Simulation summary

TiO(SO4)·H2O [P212121]
functional: r2SCAN
lattice vibrational free energy at 50 K: 134 meV/atom
lattice vibrational free energy at 100 K: 132 meV/atom
lattice vibrational free energy at 200 K: 125 meV/atom
lattice vibrational free energy at 298 K: 112 meV/atom
lattice vibrational free energy at 600 K: 43 meV/atom
lattice vibrational free energy at 1000 K: -95 meV/atom

GeMoO6Sn [No. 102]
functional: r2SCAN
lattice vibrational free energy at 50 K: 73 meV/atom
lattice vibrational free energy at 100 K: 72 meV/atom
lattice vibrational free energy at 200 K: 66 meV/atom
lattice vibrational free energy at 298 K: 52 meV/atom
lattice vibrational free energy at 600 K: -23 meV/atom
lattice vibrational free energy at 1000 K: -179 meV/atom

Ag3S4Sb [No. 121]
functional: r2SCAN
lattice vibrational free energy at 50 K: 27 meV/atom
lattice vibrational free energy at 100 K: 20 meV/atom
lattice vibrational free energy at 200 K: -7 meV/atom
lattice vibrational free energy at 298 K: -44 meV/atom
lattice vibrational free energy at 600 K: -202 meV/atom
lattice vibrational free energy at 1000 K: -469 meV/atom

ScTe [P63/mmc]
functional: r2SCAN
lattice vibrational free energy at 50 K: 25 meV/atom
lattice vibrational free energy at 100 K: 20 meV/atom
lattice vibrational free energy at 200 K: -2 meV/atom
lattice vibrational free energy at 298 K: -36 meV/atom
lattice vibrational free energy at 600 K: -184 meV/atom
lattice vibrational free energy at 1000 K: -439 meV/atom

LaPS4 [No. 142]
functional: r2SCAN+rVV10
lattice vibrational free energy at 50 K: 46 meV/atom
lattice vibrational free energy at 100 K: 43 meV/atom
lattice vibrational free energy at 200 K: 27 meV/atom
lattice vibrational free energy at 298 K: 2 meV/atom
lattice vibrational free energy at 600 K: -114 meV/atom
lattice vibrational free energy at 1000 K: -325 meV/atom

monoclinic niobium(IV) telluride
functional: r2SCAN+rVV10
lattice vibrational free energy at 50 K: 25 meV/atom
lattice vibrational free energy at 100 K: 19 meV/atom
lattice vibrational free energy at 200 K: -4 meV/atom
lattice vibrational free energy at 298 K: -39 meV/atom
lattice vibrational free energy at 600 K: -190 meV/atom
lattice vibrational free energy at 1000 K: -449 meV/atom

Al5O12Sc3 [No. 230]
functional: r2SCAN
lattice vibrational free energy at 50 K: 84 meV/atom
lattice vibrational free energy at 100 K: 83 meV/atom
lattice vibrational free energy at 200 K: 78 meV/atom
lattice vibrational free energy at 298 K: 67 meV/atom
lattice vibrational free energy at 600 K: 1 meV/atom
lattice vibrational free energy at 1000 K: -141 meV/atom

LuTe2Tl [No. 166]
functional: r2SCAN+rVV10
lattice vibrational free energy at 50 K: 13 meV/atom
lattice vibrational free energy at 100 K: 3 meV/atom
lattice vibrational free energy at 200 K: -32 meV/atom
lattice vibrational free energy at 298 K: -79 meV/atom
lattice vibrational free energy at 600 K: -269 meV/atom
lattice vibrational free energy at 1000 K: -581 meV/atom